Computed values

When Ga-doped monoclinic ZrO2 (P21/c) with Ga on 6.25% of cation sites and charge-compensating vacancies on 1.56% of O sites (polar-phase (001) in-plane lattice, ε∥ = +2%, this phase in its lowest-energy epitaxial orientation, single quasirandom Zr30Ga2O63 supercell) is calculated with LDA (remark: not checked against measurements), the mean static dielectric constant at fixed strain is 19.2, the clamped out-of-plane static permittivity, with the long and twofold axes both in the film plane is 21.5, the average high-frequency dielectric constant ε∞ is 5.20, the smallest principal component of the clamped static dielectric tensor is 16.4, the intermediate principal static κ at fixed strain is 19.7 and the highest principal static relative permittivity at constant strain is 21.6.
We ran RPBE//rev-vdW-DF2 on CHCCC(ads) on Al-terminated CuAl2(001), θ phase (remark: the same calculation in rev-vdW-DF2 missed its lab check) and found that its reaction energy of formation from gaseous CH4 and gaseous H2 is 7.06 eV.